With HSE12s, we obtain for a (0 0 1) slab of orthorhombic Pd2In (Pnma) (4.1 Å film) a computed VBM–CBM gap of 0.00 eV.

Calculations on SrCuMnTe3 (P21/m) with GGA-PBEsol yield a B0 of 37 GPa.